Simulation summary

Task: estimate the DD-PBE0 on r²SCAN geometries result for La interstitial in hydrogenated amorphous silicon carbonitride (a-SiCN:H, 21 at.% H) (charge state q = 0, lowest-energy site per supercell, averaged over supercells) (remark: not checked against measurements; the glass is a bond-switching model; the guest binds to a flaw of the glass in some cells; the glass settled further in some cells).
Answer: solution energy with a gas-phase La atom as reference -6.74 eV

Q: What does PBEsol ΔSCF on r²SCAN+rVV10 geometries give for an F atom (bonded to S; F-S 1.57 Å; one of 2 alike) of intact adsorbed SF4 on bare Cu(111) surface (surface concentration Γ = 1.14 nm⁻²) (remark: its lab check passed, but had no case like this)?
A: The E_B(F 1s) (E_F = 0, calibrated to one experimental line) is 686.44 eV.

Q: What does HSE06 give for vanadium at the Ga position in cubic GaAl3P4 [P-43m] (ordered compound, μ_i set to the pure elements) (remark: a hybrid suits this metal reservoir poorly; not checked against measurements)?
A: The defect formation energy with E_F halfway between the VBM and CBM is 0.21 eV, the defect charge state q (E_F at midgap) is 0.00 e, the defect formation energy at the valence band maximum (q = 0) is 0.21 eV and the defect formation energy at the valence band maximum (q = -1) is 2.09 eV.

Q: What does r²SCAN+rVV10 give for initially bare Si(111), with adatoms and rest atoms (2×2), after adsorbing 15.6 F per nm² (1.53 nm² cell) (remark: a rebuilt layer, which a real surface needn't reach; from a provisional projection)?
A: The average ICOHP of the F-Si bonds for added F coordinated to 1 Si is -8.74 eV and the avg. F-Si bond order from ICOBI, added F on 1 Si is 0.69.

Q: What does rev-vdW-DF2//r²SCAN+rVV10 give for the reaction HBr(g) → HBr(surface, split or whole) on initially bare GaN(10-10) surface at HBr coverage of 6.1 nm⁻² (0.99 nm² supercell) (remark: not checked against measurements)?
A: The mean energy change of the reaction on going from zero to this coverage is -2.73 eV and the average reaction energy from 4.1 per nm² to this coverage is -2.00 eV.

Q: What does PBEsol ΔSCF on HSE06 geometries give for a Hf atom (bonded to 6 O at 1.97 to 2.34 Å and 1 H at 2.03 Å; bonded to the added H; 1.2 Å into the amorphous HfO2 from the SiO2/HfO2 interface nearest the channel's lower face) at interstitial H (charge -1; 0.6 Å into the amorphous SiO2 from the SiO2/HfO2 interface nearest the channel's lower face) in a stack of HfO2/SiO2 on Si(110) (remark: atoms' shifts narrowly missed their lab check; one small model of the interface; without the defect, a final state kept from drawing electrons into an empty level; a final state kept from drawing electrons into an empty level; the frozen core made Hf's shifts 21% too large in test molecules)?
A: The Hf 4f chemical shift relative to the same atom in the absence of the defect is -0.58 eV, the Hf 4f initial-state shift referenced to the same atom without the defect is -0.43 eV and the final-state contribution to the Hf 4f core-level shift relative to the same atom without the defect is -0.15 eV.

Q: What does HSE06 on r²SCAN geometries give for an O atom (bonded to 1 Ga and 2 Zn; to 1 Ga and 3 Zn without the defect; 3.26 Å from the defect) at an O vacancy holding two H (charge 0; as two H on metals; the missing O was bonded to 2 Ga and 1 Zn; nearest metals Ga at 1.8 Å, Zn at 2.0 Å, Ga at 2.8 Å, Zn at 3.2 Å and Zn at 3.3 Å) in amorphous GaZnO_x (Ga/Zn = 1/5) (remark: such values missed their lab check; a learned potential made the glass; includes a lasting rearrangement of the glass)?
A: The oxygen-17 quadrupolar coupling C_Q is 3.03 MHz.

Q: What does PBEsol give for diffusion of the Co vacancy along the coincidence interface of B20 CoSi(001) with Ru(0001) (commensurate 5:15 supercell, rotated 11.6°, with Ru strained 2.5%/-1.4%) (remark: the same calculation in r2SCAN missed its lab check; an idealized interface; not relaxed in its magnetic state; the interface was relaxed in a higher electronic state)?
A: The migration barrier E_m, [100] direction is 2.60 eV and the migration barrier E_m, [010] direction is 2.60 eV.

Q: What does ωB97X-D3(BJ) give for a gas-phase ligand-exchange intermediate (reactants Ga(C2H5)3 + Ga(CH3)3, products Ga(C2H5)2(CH3) + Ga(C2H5)(CH3)2) (off-pathway species, S = 0, with both reactant-side and product-side bonds)?
A: The Ga-C distance (shorter bond that the reaction breaks) is 2.10 Å, the Ga-C Mayer bond order (shorter bond that the reaction breaks) is 0.70, the Ga-C distance (longer bond that the reaction breaks) is 2.11 Å, the Ga-C Mayer bond order (longer bond that the reaction breaks) is 0.69, the Ga···C separation for the shorter bond made in the reaction is 2.32 Å and the bond order from Mayer analysis of the shorter Ga–C bond formed on going from reactants to products is 0.39.

Q: What does LAK on r²SCAN geometries give for an O atom (bonded to 2 In and 2 Zn; 3.15 Å from the defect) at interstitial H (charge -1; as H on metal; nearest metals In at 1.8 Å, In at 2.0 Å, Ga at 3.2 Å, Zn at 3.3 Å and Ga at 3.5 Å) in amorphous mixed oxide of indium, gallium and zinc in the atomic proportions 3:1:1 (remark: such values missed their lab check; a learned potential made the glass; usually not the lowest form at this charge)?
A: The oxygen-17 quadrupolar coupling C_Q is 2.51 MHz.

Task: estimate the r²SCAN+rVV10 result for a single Mo adatom on monolayer h-BN under 3% of biaxial tension (remark: this method missed its lab check on metal adatoms).
Answer: adatom adsorption energy E_ads (gas-phase atom as zero, negative if bound) -0.262 eV

Task: estimate the r2SCAN result for Re at the Al position in alpha-Al2O3 (total spin moment of 1 μB in the -3 charge state and 0 μB in the -4 charge state) (remark: one charge is never the lowest (negative U); an unsure charge correction; such values missed their lab check).
Answer: PL FWHM (0 K, hole capture, initial charge -4) 0.53 eV

Task: estimate the PBEsol on HSE06 geometries result for F on C's site next to vanadium (V, which isn't a vacancy) on Si's site in 4H-SiC [P63mc] (4H polytype, charge +3, spin 1/2, on the quasi-cubic site of C and the quasi-cubic site of Si, about C1 symmetry, nucleus: F with 1 Si at 1.82 Å, part of the defect, 2.82 Å from the atom with the most spin) (remark: rough, as it's sensitive to the k-mesh; in a test radical the isotropic part was over 25% off the all-electron value).
Answer: a_iso(¹⁹F) 90.7 MHz and anisotropic ¹⁹F hyperfine constant b (A∥ = a + 2b) 0.65 MHz

Task: estimate the rev-vdW-DF2 result for CH2NCH2* dissociating to CH2NCH* + H* on Al/Cu-terminated η2-CuAl(001) (b < c < a) (remark: this method missed its lab check; only an estimate, as no saddle converged).
Answer: barrier height from the adsorbed reactant to the transition state 0.97 eV

Task: estimate the r²SCAN+rVV10 result for the reaction HCl(g) → Cl(surface) + 1/2 H2(g) on initially bare Au(111), after adsorbing 1.1 Cl per nm² (0.87 nm² cell) (remark: this method missed its lab check).
Answer: mean energy change of the reaction on going from zero to this coverage -0.38 eV

Q: What does optB88-vdW//rev-vdW-DF2 give for NH3/D0_23-ZrAl3(110) (Al-terminated) (remark: the same calculation in rev-vdW-DF2 missed its lab check on binding energies)?
A: The adsorption Gibbs free energy ΔG_ads(T, p) at T = 200 °C and p = 10 Pa, harmonic approximation is 0.17 eV, the adsorption Gibbs free energy ΔG_ads(T, p) at T = 300 °C and p = 10 Pa, harmonic approximation is 0.38 eV and the adsorption Gibbs free energy ΔG_ads(T, p) at T = 400 °C and p = 10 Pa, harmonic approximation is 0.59 eV.

Q: What does r2SCAN give for Pt diffusing by the vacancy mechanism in hexagonal V2AlC [P63/mmc] (substituting for Al, as a complex with a vacant Al site) (remark: not checked against measurements; activation energies built on it missed their lab check)?
A: The migration energy in the (001) plane is 1.00 eV and the maximum saddle-point energy of the dopant-moving jumps, with the lowest dopant–vacancy pair as zero is 1.00 eV.

Q: What does r²SCAN ΔSCF on r²SCAN+rVV10 geometries give for a C atom (in a molecule with no bond to the surface; bonded to 3 H and C; one of 4 alike) of intact adsorbed Si(OEt)4 on trimethylsilylated α-cristobalite SiO2(101) (2.4 OSiMe3/nm², 2.4 OH/nm²) (surface concentration Γ = 0.61 nm⁻²) (remark: not checked against measurements; one of several forms of this termination)?
A: The C 1s core-level shift (CLS) relative to C bonded to 3 H and C in gas-phase Si(OEt)4 is -0.73 eV, the initial-state part of the C 1s shift (relative to C bonded to 3 H and C in gaseous Si(OEt)4) is 0.14 eV and the final-state (screening) part of the C 1s shift (relative to C bonded to 3 H and C in gaseous Si(OEt)4) is -0.87 eV.

Q: What does DLPNO-CCSD(T)/CBS//B3LYP-D4 plus ωB97M-V/SMD solvation give for B(NH2)2(NHB(NH2)2) + H2O → B(NH2)3 + B(OH)(NH2)2 (in water) (purely implicit solvation in pure water, undissociated molecules at 1 M) (remark: checked against only a few measurements)?
A: The Gibbs free energy change for the reaction at 25 °C is -43.5 kJ mol⁻¹.

Q: What does PBE0-D3(BJ)/SMD//B3LYP-D4 with no outer waters give for the formation of [Sc(C2O4)2(H2O)3]⁻ from [Sc(C2O4)(H2O)5]⁺ and C2O4²⁻ in aqueous solution with release of 2 H2O (ligand, in any protonation state: oxalate) (remark: the same calculation in ωB97M-V/SMD missed its lab check; the method's mean absolute error on like measurements is 10.0 log units)?
A: The log10 of the association constant at 25 °C is 16.3.

Task: estimate the RPBE on r²SCAN geometries result for Ga diffusing by the vacancy mechanism in cubic TiC [Fm-3m] (substituting for C, as a complex with a vacant C site) (remark: not checked against measurements; activation energies built on it missed their lab check).
Answer: E_m (3D) 2.43 eV and maximum saddle-point energy of the dopant-moving jumps, with the lowest dopant–vacancy pair as zero 1.49 eV

Task: estimate the rev-vdW-DF2 result for the reaction Ru(C2H5)Cp(CO)2* + O* → Ru(C2H5)Cp(CO)* + CO2* on Ru(10-11) (remark: the saddle is only one stage's, and another may be higher; the barrier may be far too high, as the path may not begin at the reactant's lowest pose; DFT didn't follow the whole path).
Answer: r(Ru···C) of the scissile bond in the transition structure 2.11 Å, r(C···O) of the newly forming bond in the transition structure 1.83 Å, ν_imag of the transition state (magnitude, slab frozen) 375 cm⁻¹, net atomic Bader charges summed over the adsorbate in the transition state -1.45 e and ZPE correction to the forward barrier 0.02 eV

Task: estimate the r²SCAN + Kubo-Greenwood on PBEsol geometries result for random substitution of nitrogen by boron in cubic TiN [Fm-3m] (12.0 defects per 100 lattice sites, i.e. 24% of the N sublattice, static lattice, directionally averaged).
Answer: residual (zero-temperature) resistivity 26.9 uOhm cm and concentration-normalised residual resistivity of the defects 2.2 μΩ cm per % of sites

Task: estimate the PBE0-D3(BJ)//ωB97X-D3(BJ) result for the gas-phase oxidative addition CuCp + SiH4 → CuH(SiH3)Cp (remark: the same calculation in ωB97M-V missed its lab check on transition metals' reaction enthalpies; a species has a lower, rearranged form; a species is a high-lying triplet, not what would really form).
Answer: heat of reaction ΔH at 298 K 144.5 kJ mol⁻¹

Task: estimate the rev-vdW-DF2//r²SCAN+rVV10 result for the reaction OH* + NH3 → NH2* + H2O (surface group's replacement) on β-Ga2O3(010), hydroxylated, terminal OH 5.8 nm⁻², bridging OH 5.8 nm⁻² (1.37 nm² supercell) (remark: not checked against measurements).
Answer: E_ads before reaction (negative = bound) -1.03 eV, energy of the separated products relative to the separated reactants 0.24 eV, energy change from separated reactants to products still adsorbed on the surface -0.28 eV and E_des of the gaseous product 0.52 eV

Task: estimate the ωB97M-V/SMD//B3LYP-D4 result for the second transition state in the aqueous cleavage of the Si-O bond of Si(OSiH3)3-OSiH3 (a cluster model of SiO2) by HO2⁻ (keeping its O-O bond) (3 further explicit waters, etchant at 1 mol/L, associative path; at this point: Si-O breaks and H transfer).
Answer: Si–O(leaving group) Wiberg bond index 0.17, IAO charge on the central Si atom 1.88 e and charge of the departing O atom in the intrinsic atomic orbital basis -1.01 e

Q: What does r2SCAN give for Y,P-codoped polar orthorhombic HfO2 (Pca2₁) with 6.25% Y and 6.25% P on the cation sites (mechanically free, single Hf28Y2P2O64 SQS, monodomain, long axis as 1, polarization as 3, sign of P taken from the fluorite reference) (remark: not checked against measurements)?
A: The C11 is 274 GPa, the C22 is 333 GPa, the C33 is 344 GPa, the C23 is 119 GPa, the C13 is 97 GPa and the C12 is 115 GPa.

Task: estimate the r²SCAN ΔSCF on r²SCAN+rVV10 geometries result for a C atom (bonded to 3 H and C; C-C 1.57 Å) of intact adsorbed ZnEt2 on AlN(0001) with 3/4 ML of F (1 ML = one per top-layer Al atom) (surface concentration Γ = 1.00 nm⁻²) (remark: not checked against measurements; the slab has an unscreened polarization field; at best metastable, as a reacted form is lower; a bond of the surface opens).
Answer: shift in C 1s core-electron binding energy from that of C bonded to 3 H and C in gas-phase ZnEt2 0.73 eV, initial-state part of the C 1s shift (relative to C bonded to 3 H and C in gaseous ZnEt2) 2.01 eV and ΔE_FS(C 1s) relative to C bonded to 3 H and C in gaseous ZnEt2 -1.28 eV

Q: What does r²SCAN+rVV10 on rescaled r²SCAN geometries give for O bound to the Nb vacancy in tetragonal Nb4N3 [I4/mmm] (the lowest of the inequivalent Nb sites, O next to 5 Nb, host N displaced off the lattice sites, including the vacancy's formation, O taken from O2 gas, removed Nb referred to the pure element) (remark: not checked against measurements)?
A: The dissolution energy neglecting zero-point vibrations is -2.37 eV and the dissolution energy with r2SCAN zero-point correction is -2.35 eV.

Task: estimate the HSE06 result for a pair made of a H interstitial defect and Sc at the Hf position in monoclinic HfO2 [P21/c] (charge +1, spin 1/2, about C1 symmetry, nucleus: O with 3 Hf at 2.05 to 2.13 Å, 2.72 Å from the atom with the most spin).
Answer: principal component of A(¹⁷O) with the smallest absolute value 1.77 MHz, oxygen-17 hyperfine interaction tensor eigenvalue with the middle absolute value 2.12 MHz, ¹⁷O principal hyperfine coupling constant (largest in magnitude) -18.8 MHz and core correction A_1c to the ¹⁷O Fermi-contact hyperfine coupling 5.73 MHz

Q: What does HISS + one-dimensional multiphonon theory with HSE06 coupling give for Au at the Ge position in argutite (GeO2) (spin state with total moment 0 μB for defect charge +1 and 1 μB for defect charge 0, metastable form of the defect at charge 0) (remark: the carrier changes its orbital on the way; from an extrapolated curve; other routes probably dominate; such values missed their lab check badly, and real capture can be far faster)?
A: The direct non-radiative multiphonon capture cross-section for electrons at room temperature, defect initially in charge state +1 is 1.1e-17 cm².

Q: What does RPBE on rescaled r²SCAN geometries give for a freestanding 1.24-nm-thick (111)-oriented thin film of orthorhombic TiSi2 [Fddd] (shortest axis a, longest axis c, slab of 20 atomic planes terminated by Si on both sides, cut 0.28 Å above the next Si plane, top face carrying an ordered F layer at 4.4 atoms nm⁻², at 300 K with current in the [10-1] direction) (remark: not checked against measurements)?
A: The ballistic-limit G/W (chemical potential shift Δμ = -0.2 eV) is 6.22 G₀/nm, the ballistic-limit G/W (chemical potential shift Δμ = -0.1 eV) is 6.06 G₀/nm, the ballistic-limit G/W (chemical potential shift Δμ = +0.1 eV) is 5.81 G₀/nm and the ballistic-limit G/W (chemical potential shift Δμ = +0.2 eV) is 5.73 G₀/nm.